β-tellurium trioxide was studied in PET-MAD-S 1.6 (machine-learned potential), where its c44 equals 168.4 GPa, its ν_VRH equals 0.135, its longitudinal sound velocity v_l (polycrystalline) equals 6.394 km/s, its polycrystalline transverse sound velocity equals 4.155 km/s and its Debye temperature from elastic constants equals 600.1 K. Within MACE-MPA-0 (machine-learned potential), LiPd8 (I4/mmm, #139) is found to have a c44 of 70.38 GPa, a ν_VRH of 0.341, a longitudinal sound velocity v_l (polycrystalline) of 4.136 km/s, a polycrystalline transverse sound velocity of 2.032 km/s and a Debye temperature from elastic constants of 273.9 K. Within PET-OMAD-S (machine-learned potential), TaTi4C5 (I4/m, #87) (lattice fixed to that of Zr4TaC5) is found to have a c44 of 121.8 GPa, a ν_VRH of 0.169, a longitudinal sound velocity v_l (polycrystalline) of 6.581 km/s, a polycrystalline transverse sound velocity of 4.152 km/s and a Debye temperature from elastic constants of 589.5 K. Al2BaGeO6 (R-3, #148) was studied in SevenNet-l3i5 (machine-learned potential), where its c44 equals 19.97 GPa and its ν_VRH equals 0.294. Zn3S2Te (P63mc, #186) was studied in SevenNet-l3i5 (machine-learned potential), where its c44 equals 13.58 GPa, its ν_VRH equals 0.364, its longitudinal sound velocity v_l (polycrystalline) equals 4.117 km/s, its polycrystalline transverse sound velocity equals 1.905 km/s and its Debye temperature from elastic constants equals 223.3 K. C15 Fe2La was studied in DFT-PBEsol, where its c44 equals 36.11 GPa, its maximum site-projected spin moment equals 1.937 μB, its ν_VRH equals 0.346, its longitudinal sound velocity v_l (polycrystalline) equals 4.017 km/s, its polycrystalline transverse sound velocity equals 1.948 km/s and its Debye temperature from elastic constants equals 257.9 K. InAlS2 (R-3m, #166) (lattice fixed to that of ScInS2) was studied in PET-MAD-S 1.6 (machine-learned potential), where its c44 equals 20.03 GPa, its ν_VRH equals 0.238, its longitudinal sound velocity v_l (polycrystalline) equals 4.310 km/s, its polycrystalline transverse sound velocity equals 2.527 km/s and its Debye temperature from elastic constants equals 293.6 K. Rh2CoGe (I4/mmm) was studied in SevenNet-l3i5 (machine-learned potential), where its c44 equals 101.0 GPa, its ν_VRH equals 0.388, its longitudinal sound velocity v_l (polycrystalline) equals 5.294 km/s, its polycrystalline transverse sound velocity equals 2.263 km/s and its Debye temperature from elastic constants equals 319.5 K. Within SevenNet-l3i5 (machine-learned potential), MoCr3Al2C2 (P3m1) is found to have a c44 of 67.35 GPa, a ν_VRH of 0.323, a longitudinal sound velocity v_l (polycrystalline) of 6.596 km/s, a polycrystalline transverse sound velocity of 3.376 km/s and a Debye temperature from elastic constants of 495.2 K. Within SevenNet-l3i5 (machine-learned potential), WKCs2BrCl5 (I4mm, #107) is found to have a c44 of 2.91 GPa, a ν_VRH of 0.332, a longitudinal sound velocity v_l (polycrystalline) of 2.500 km/s, a polycrystalline transverse sound velocity of 1.254 km/s and a Debye temperature from elastic constants of 129.2 K. Ga2Al4AsBi5 (P3m1, #156) was studied in GAM, where its c44 equals 18.48 GPa, its ν_VRH equals 0.256, its longitudinal sound velocity v_l (polycrystalline) equals 3.280 km/s, its polycrystalline transverse sound velocity equals 1.879 km/s and its Debye temperature from elastic constants equals 192.5 K. Al4In2As3Sb3 (P3m1, #156) was studied in DFT-PBEsol, where its c44 equals 25.30 GPa, its ν_VRH equals 0.286, its theoretical Vickers hardness (H_v, empirical model) equals 4.244 GPa, its longitudinal sound velocity v_l (polycrystalline) equals 4.491 km/s, its polycrystalline transverse sound velocity equals 2.459 km/s and its Debye temperature from elastic constants equals 270.1 K. GaCo3Hf2 (R-3m, #166) was studied in MACE-MPA-0 (machine-learned potential), where its c44 equals 54.09 GPa, its ν_VRH equals 0.335, its longitudinal sound velocity v_l (polycrystalline) equals 4.710 km/s, its polycrystalline transverse sound velocity equals 2.344 km/s and its Debye temperature from elastic constants equals 324.5 K. Ga2ZnHf (P4/mmm, #123) was studied in MACE-MPA-0 (machine-learned potential), where its c44 equals 76.98 GPa, its ν_VRH equals 0.279, its longitudinal sound velocity v_l (polycrystalline) equals 4.759 km/s, its polycrystalline transverse sound velocity equals 2.635 km/s and its Debye temperature from elastic constants equals 343.0 K. NiRb2Br5 (I4mm, #107) was studied in PET-OMat-S (machine-learned potential), where its c44 equals 5.69 GPa, its ν_VRH equals 0.302, its longitudinal sound velocity v_l (polycrystalline) equals 2.165 km/s, its polycrystalline transverse sound velocity equals 1.154 km/s and its Debye temperature from elastic constants equals 116.4 K. Mg3Ir4Si (I4/mmm, #139) was studied in PET-MAD-S 1.6 (machine-learned potential), where its c44 equals 104.6 GPa, its ν_VRH equals 0.253, its longitudinal sound velocity v_l (polycrystalline) equals 4.922 km/s, its polycrystalline transverse sound velocity equals 2.830 km/s and its Debye temperature from elastic constants equals 388.2 K. Cu3Ni12Co (P4/mmm, #123) was studied in PET-OMat-S (machine-learned potential), where its c44 equals 122.7 GPa, its ν_VRH equals 0.309, its longitudinal sound velocity v_l (polycrystalline) equals 5.809 km/s, its polycrystalline transverse sound velocity equals 3.052 km/s and its Debye temperature from elastic constants equals 458.0 K. Ga2In3N4As (I-4m2, #119) was studied in PET-OMat-S (machine-learned potential), where its c44 equals 17.47 GPa, its ν_VRH equals 0.383, its theoretical Vickers hardness (H_v, empirical model) equals 4.079 GPa, its longitudinal sound velocity v_l (polycrystalline) equals 4.764 km/s, its polycrystalline transverse sound velocity equals 2.076 km/s and its Debye temperature from elastic constants equals 275.4 K. Ba2CoPO6 (Fm-3m) (on the lattice of Sr2CoPO6) was studied in DFT-PBEsol, where its c44 equals 156.9 GPa, its maximum site-projected spin moment equals 2.784 μB, its ν_VRH equals 0.303, its longitudinal sound velocity v_l (polycrystalline) equals 7.324 km/s, its polycrystalline transverse sound velocity equals 3.891 km/s and its Debye temperature from elastic constants equals 592.1 K. Cd2BO3F (R-3c, #167) was studied in PET-OMat-S (machine-learned potential), where its c44 equals 2.72 GPa and its ν_VRH equals 0.428. Within SevenNet-l3i5 (machine-learned potential), Pb3MgS4 (R-3m, #166) is found to have a c44 of 37.56 GPa, a ν_VRH of 0.306, a longitudinal sound velocity v_l (polycrystalline) of 3.787 km/s, a polycrystalline transverse sound velocity of 2.002 km/s and a Debye temperature from elastic constants of 228.7 K. Within MACE-MPA-0 (machine-learned potential), RuAgRbCl6 (P312, #149) is found to have a c44 of 5.02 GPa, a ν_VRH of 0.346, a longitudinal sound velocity v_l (polycrystalline) of 2.344 km/s, a polycrystalline transverse sound velocity of 1.137 km/s and a Debye temperature from elastic constants of 119.7 K. Within PET-OMat-S (machine-learned potential), VCrF6 (R-3, #148) is found to have a c44 of 60.17 GPa, a ν_VRH of 0.026, a longitudinal sound velocity v_l (polycrystalline) of 4.789 km/s, a polycrystalline transverse sound velocity of 3.341 km/s and a Debye temperature from elastic constants of 456.4 K. Within PET-OMat-S (machine-learned potential), Ru2PdCu3Fe6 (P4/mmm, #123) is found to have a c44 of 114.2 GPa, a ν_VRH of 0.294, a longitudinal sound velocity v_l (polycrystalline) of 5.287 km/s, a polycrystalline transverse sound velocity of 2.854 km/s and a Debye temperature from elastic constants of 408.9 K.